Simulation summary

Q: What does DFT (PBEsol) give for orthorhombic Au2CuSc3Si3 (Amm2, No. 38)?
A: The average volume per atom is 16 A^3/atom.

Q: What does PET-OMAD-S (machine-learned potential) give for Mo5As4 (I4/m)?
A: The average volume per atom is 17 A^3/atom.

Q: What does DFT-LDA give for rhombohedral GeHf2O6Zn (R3, No. 146)?
A: The average volume per atom is 12 A^3/atom.

Q: What does PET-MAD-S 1.6 (machine-learned potential) give for tetragonal BrCu2I (P-4m2, No. 115)?
A: The average volume per atom is 25 A^3/atom.

Task: estimate the DFT (PBEsol) result for Pb3Sn (P63/mmc).
Answer: average volume per atom 29 A^3/atom

Task: estimate the DFT (PBEsol) result for orthorhombic AlGeNa3Se (Ima2, No. 46).
Answer: average volume per atom 25 A^3/atom

Task: estimate the DFT (PBEsol) result for ZnInAlO4 (Imma).
Answer: average volume per atom 11 A^3/atom

Task: estimate the DFT (PBE) result for trigonal AsGaInP (P3m1, No. 156).
Answer: average volume per atom 25 A^3/atom

Q: What does DFT (PBEsol) give for monoclinic Ge3N8Si3 (Pm, No. 6)?
A: The average volume per atom is 11 A^3/atom.

Task: estimate the revPBE result for zinc blende AlP (F-43m, No. 216).
Answer: average volume per atom 21 A^3/atom

Task: estimate the Stillinger-Weber (force field) result for monoclinic CdHg5S6 (Pm, No. 6).
Answer: average volume per atom 25 A^3/atom

Task: estimate the PET-MAD-S 1.6 (machine-learned potential) result for Ga2AlAsSb2 (Imm2).
Answer: average volume per atom 27 A^3/atom

Task: estimate the PBE+D3(BJ) result for InGaSe2 (Pmn21).
Answer: average volume per atom 27 A^3/atom

Task: estimate the MEAM (force field) result for CSi4 (C2/m).
Answer: average volume per atom 16 A^3/atom

Q: What does DFT (PBEsol) give for orthorhombic PdPt3Si2Sn2Ti4 (Cmm2, No. 35)?
A: The average volume per atom is 18 A^3/atom.

Q: What does SevenNet-l3i5 (machine-learned potential) give for orthorhombic AsNb2P (Imm2, No. 44)?
A: The average volume per atom is 17 A^3/atom.